First-principles data

Compound, Space group, Theory, Result
Pt7YGe2, "I4/mmm, no. 139", r2SCAN, colour CIELAB (L*) 79; colour CIELAB (a*) 2; colour CIELAB (b*) -2; colour CIELAB (C*) 3
AlAu6Ti5, "Immm, no. 71", r2SCAN, net magnetic moment 0.42 μB/atom
SnZn2Mg3, "P4/mmm, no. 123", r2SCAN, states at the Fermi level 0.35 per eV per atom
ReH2Cl6, "C2/c, no. 15", HSE06, calculated band gap 2.59 eV